amorphous In-Zn oxide (In:Zn = 1:5), Zn atom (bonded to 4 O; 3.18 Å from the defect) at interstitial H (charge -1; as H on metal; nearest metals Zn at 1.7 Å, In at 1.9 Å, Zn at 2.7 Å, Zn at 2.8 Å and Zn at 3.0 Å)
functional: r²SCAN
remark: such values missed their lab check; a learned potential made the glass; usually not the lowest form at this charge; includes a lasting rearrangement of the glass
⁶⁷Zn quadrupole coupling constant (C_Q): 30.7 MHz
quadrupolar asymmetry parameter ηQ: 0.57

amorphous Ga-Zn oxide (Ga:Zn = 1:5), Zn atom (bonded to 4 O; to 5 O without the defect; 2.30 Å from the defect) at an O vacancy holding two H (charge +2; as one H on metal and a hydroxyl; the missing O was bonded to 1 Ga and 3 Zn; nearest metals Ga at 1.7 Å, Zn at 2.1 Å, Zn at 2.1 Å, Zn at 2.3 Å and Zn at 3.4 Å)
functional: HSE06 on r2SCAN geometries
remark: such values missed their lab check; a learned potential made the glass; the sign means little, as η is near 1
⁶⁷Zn quadrupole coupling constant (C_Q): -22.3 MHz

a-In-Zn-O (cation ratio In:Zn = 1:3), Zn atom (bonded to 4 O at 1.89 to 2.04 Å), defect-free, quenched sample 6
functional: r²SCAN
remark: such values missed their lab check; a learned potential made the glass
⁶⁷Zn quadrupole coupling constant (C_Q): 23.6 MHz
quadrupolar asymmetry parameter ηQ: 0.45

a-Ga-Zn-O (cation ratio Ga:Zn = 1:2), Zn atom (bonded to 4 O; 3.74 Å from the defect) at an O vacancy holding two H (charge +2; as one H on metal and a hydroxyl; the missing O was bonded to 1 Ga and 3 Zn; nearest metals Ga at 1.7 Å, Zn at 2.1 Å, Zn at 2.3 Å, Zn at 2.9 Å and Ga at 3.4 Å)
functional: LAK on r2SCAN geometries
remark: such values missed their lab check; a learned potential made the glass
⁶⁷Zn quadrupole coupling constant (C_Q): -17.6 MHz